DFT results

Compound	Space group	System	Functional	Computed Eg [eV]	lab value
NiAs-type baria	P6_3/mmc	+2.4% [1-100] uniaxial strain	SCAN	2.86	unstrained BaO (Fm-3m): band gap = 3.9 eV
orthorhombic ordered TlOCl0.5Br0.5	Pmm2	-	r2SCAN+D3(BJ)	1.06	-
rhombohedral In7P2AsSb4	R3m	-	r2SCAN0	0.56	-
hexagonal GaBNAs	P-6m2	-	PBE0	1.04	-